Formula, Symmetry, Case, Theory, Remark, Result
C₉H₁₁NO₃, "P1, No. 1", -, rVV10, -, minimum optical phonon frequency ω_min at the Γ point (imaginary modes negative) 74.80 cm⁻¹
NbTi₃Si₂, "Cmme, No. 67", -, PET-OMat-S (machine-learned potential), -, cell volume per atom 15.8 Å³/atom
HgZn₃Mg₆S₂Te₈, "Cm, No. 8", -, PBEsol, -, cell volume per atom 29.7 Å³/atom
GaAg₂ZnLa₄, "R3m, No. 160", "75% unlike-species pairs, R3m ordering", PET-OMAD-S (machine-learned potential), -, ω_max(Γ) of the simulation cell 127.4 cm⁻¹; total energy with respect to the R3̄m configuration with 100% unlike-atom pairs -5.484 meV atom⁻¹
HfZr2Pt4Sb4, I-42m, -, HSEsol, -, calculated direct band gap 1.957 eV
Zn₂Co₄HfGe, "P4/mmm, No. 123", lattice fixed to that of HfRu₄Zn₂Ge, PBEsol+SOC, -, electronic density of states near the Fermi level (within about 0.2 eV) 0.636 states/eV per atom; maximum atom-resolved spin moment 0.106 μB; max. abs. orbital moment on a single atom 0.004 μB
HgZn₂Se₂Te, "Cm, No. 8", -, PBEsol, doubtful: the gap is so narrow that the bands may be inverted, directionally averaged hole effective mass (harmonic mean) 0.085 m_0
BiEu₂Sb₂, "Immm, No. 71", "under uniaxial strain of +2% in the [010] direction, other dimensions fixed", PBEsol, -, electronic density of states near the Fermi level (within about 0.2 eV) 2.102 states/eV per atom; DOS spin polarization near EF 84.09 %; maximum atom-resolved spin moment 6.518 μB; strain energy per atom 3.004 meV atom⁻¹; uniaxial stress σ (positive in tension) 1.717 GPa
WCrPt6, Pmm2, -, HSE06, -, electronic density of states near the Fermi level (within about 0.4 eV) 0.532 states/eV per atom; maximum atom-resolved spin moment 3.487 μB
Sr₆AsP₂At₃, "C2/m, No. 12", "under uniaxial strain of +2% in the [100] direction, other dimensions fixed", r2SCAN, -, strain energy per atom 2.536 meV atom⁻¹; uniaxial stress σ (positive in tension) 1.173 GPa
USbAsO₆, -, "ultrathin sheet, both in-plane lattice constants changed by +3%", vdW-DF-cx, doubtful, ionization energy 6.43 eV
Zn₃Be₂Se₃Te₂, "Cm, No. 8", -, HSE06, -, heat of formation -0.72 eV per atom
Ni₄Fe₃, "R3, No. 146", -, r2SCAN, -, DOS spin polarization near EF -66.65 %; maximum atom-resolved spin moment 3.021 μB
Ga₂In₃BSb₆, "P3m1, No. 156", -1% isotropic strain within the (112̄0) plane, PET-OMat-S (machine-learned potential), -, strain energy per atom 1.647 meV atom⁻¹; mean in-plane stress σ∥ (positive = tensile) -0.848 GPa
Sn₄Ti₆Zr, "R3̄m, No. 166", +2% isotropic strain within the (0001) plane, r2SCAN, -, electronic density of states near the Fermi level (within about 0.4 eV) 1.011 states/eV per atom; strain energy per atom 10.41 meV atom⁻¹; mean in-plane stress σ∥ (positive = tensile) 4.282 GPa
CuKCsBrCl₆, "P4₂/mmc, No. 131", -, PBEsol, -, cell volume per atom 28.4 Å³/atom